Calculated properties

compound & space group & theory & result \\
\hline
BaMg$_3$TiN$_4$ & Cm, no. 8 & r2SCAN & density ρ 4.16 g/cc; ΔE vs. competing phases -11 meV/atom; cohesive energy per atom 4.65 eV per atom \\
quadruple perovskite LaMn$_3$Cr$_4$O$_{12}$ & - & r2SCAN & modulus of rigidity (G) 113 GPa; Young's modulus 289 GPa \\
Hf2Zr2O & P4/mmm & r2SCAN & formation energy -1.17 eV per atom \\
Mn$_3$FeS$_6$ & R$\bar{3}$, no. 148 & r2SCAN+rVV10 & formation energy -0.82 eV per atom \\